First-principles data

Calculations on a surface F atom (bonded to 2 In; level with the surface's top heavy atom; one of 3 alike) of fluorinated (111) face of bixbyite-structured In2O3 carrying 3.4 bridging fluorine atoms per square nanometer with r2SCAN+rVV10 yield a minimum bond distance r_min(F–In) of 2.20 Å and a max. F-In bond distance of 2.27 Å.